Computed values

tetragonal C25H20Cl4O8S4Si (space group I-4) was studied in r2SCAN+rVV10, where its average QTAIM charge of H equals 0.07 e, its average QTAIM charge of Si equals 3.00 e, its average QTAIM charge of C equals 0.16 e, its average QTAIM charge of O equals -1.15 e, its average QTAIM charge of S equals 0.31 e and its average QTAIM charge of Cl equals -0.14 e.
monoclinic Ca8NiCu2 (space group C2/m) was studied in r2SCAN+rVV10, where its average QTAIM charge of Ni equals -2.76 e and its average QTAIM charge of Cu equals -1.91 e.
Within DFT (r2SCAN), tetragonal CrPd12Cu3 (space group P4/mmm) is found to have an average QTAIM charge of Cr of 1.05 e, an average QTAIM charge of Pd of -0.16 e and an average QTAIM charge of Cu of 0.31 e.
orthorhombic Rh3CuZn2 (space group Cmmm) was studied in DFT (r2SCAN), where its average QTAIM charge of Rh equals -0.38 e, its average QTAIM charge of Cu equals 0.22 e and its average QTAIM charge of Zn equals 0.46 e.
Within DFT (r2SCAN), BaAlB4O8(OH)·H2O (space group C2/c) is found to have an average QTAIM charge of Ba of 1.70 e, an average QTAIM charge of Al of 2.59 e, an average QTAIM charge of H of 0.63 e, an average QTAIM charge of B of 2.42 e and an average QTAIM charge of O of -1.59 e.
NiPdPt (space group Cmcm) was studied in DFT (r2SCAN), where its average QTAIM charge of Ni equals 0.41 e, its average QTAIM charge of Pd equals 0.01 e and its average QTAIM charge of Pt equals -0.41 e.
Within DFT (r2SCAN), tetragonal Ti2NiRu (space group P4/mmm) is found to have an average QTAIM charge of Ti of 1.38 e, an average QTAIM charge of Ni of -1.23 e and an average QTAIM charge of Ru of -1.52 e.
rhombohedral Ni3Zn2P (space group R-3m) was studied in DFT (r2SCAN), where its average QTAIM charge of Ni equals -0.13 e, its average QTAIM charge of Zn equals 0.45 e and its average QTAIM charge of P equals -0.50 e.
Within DFT (r2SCAN), tetragonal Sc4MnRu3 (space group I4/mmm) is found to have an average QTAIM charge of Sc of 1.46 e, an average QTAIM charge of Mn of -0.53 e and an average QTAIM charge of Ru of -1.77 e.
C15 HfW2 was studied in DFT (r2SCAN), where its average QTAIM charge of Hf equals 1.54 e and its average QTAIM charge of W equals -0.77 e.
Sr2MgGa3Ge4 (space group P-4m2) was studied in DFT (r2SCAN), where its average QTAIM charge of Sr equals 1.40 e, its average QTAIM charge of Mg equals 1.50 e, its average QTAIM charge of Ga equals -0.02 e and its average QTAIM charge of Ge equals -1.06 e.
hexagonal FePt3 (space group P63/mmc) was studied in DFT (r2SCAN), where its average QTAIM charge of Fe equals 1.04 e and its average QTAIM charge of Pt equals -0.35 e.
Within DFT (r2SCAN), Ca2Zn4AlGe3 (space group P-4m2) is found to have an average QTAIM charge of Ca of 1.41 e, an average QTAIM charge of Zn of -0.19 e, an average QTAIM charge of Al of 0.76 e and an average QTAIM charge of Ge of -0.94 e.
Within DFT (r2SCAN), hexagonal Hf6CrAl2 (space group P-62m) is found to have an average QTAIM charge of Hf of 0.73 e, an average QTAIM charge of Cr of -1.65 e and an average QTAIM charge of Al of -1.36 e.
monoclinic NaTlMnBr4 (space group P21/m) was studied in r2SCAN+U+rVV10, where its average QTAIM charge of Na equals 0.89 e, its average QTAIM charge of Tl equals 0.72 e, its average QTAIM charge of Mn equals 1.28 e and its average QTAIM charge of Br equals -0.72 e.
cubic Pt7Ag (space group Fm-3m) was studied in DFT (r2SCAN), where its average QTAIM charge of Pt equals -0.05 e and its average QTAIM charge of Ag equals 0.35 e.